Computed values

DFT (PBEsol) gives HfTaSi2C4 (P3m1) a near-Fermi-level density of states (DOS, window half-width ≈ 0.2 eV) of 0.260 states/eV per atom, an arithmetic mean of the Voigt and Reuss shear moduli of 59.12 GPa, a Hill-averaged Young's modulus of 160.9 GPa, a C11 of 339.6 GPa, a C12 of 110.2 GPa and a C13 of 115.5 GPa.
r2SCAN meta-GGA predicts that HfIn2Zn (I-4m2) has a near-Fermi-level density of states (DOS, window half-width ≈ 0.2 eV) of 0.597 states/eV per atom and an average electron speed at the Fermi level of 5.485 10⁵ m/s.
GAM predicts that ScMnFe4 (F-43m) has an atomic volume of 14.6 Å^3/atom.
DFT (PBEsol) gives HfSnGe2O8 (Pmmm) (remark: without LO-TO splitting) a top zone-centre optical mode of 797 cm⁻¹.
DFT (PBEsol) predicts that Hg2CuSbS4 (I-42m) has a directional harmonic mean hole mass ⟨1/m_h*⟩⁻¹ of 0.850 m_0.
PET-MAD-S 1.6 (machine-learned potential) predicts that KRbTlI3 (C2/c) has an atomic volume of 46.2 Å^3/atom.
PET-OMAD-S (machine-learned potential) gives Zr2PdN (R3m) an arithmetic mean of the Voigt and Reuss shear moduli of 54.17 GPa, a Hill-averaged Young's modulus of 146.0 GPa, a C11 of 230.9 GPa, a C12 of 112.2 GPa, a C13 of 122.7 GPa and a C33 of 269.7 GPa.
PET-OMat-S (machine-learned potential) gives AgAuAl2Se4 (I-4) a formation energy per atom of -0.55 eV atom⁻¹.
vdW-DF3-opt1 predicts that Au3NbSeTe3 (R3m) has a theoretical minimum direct band gap of 1.166 eV.
HSE06 hybrid DFT predicts that CaCd2ZnTe4 (R3m) has a theoretical VBM–CBM gap of 1.79 eV.
Experiment gives As (amorphous) a band gap of 1.18 eV (300 K). HSE06+D3(BJ) gives gray arsenic (R-3m) a theoretical VBM–CBM gap of 0.00 eV.
DFT (PBEsol) gives Ca2Pt3Rh (R-3m) a compression modulus of 151 GPa.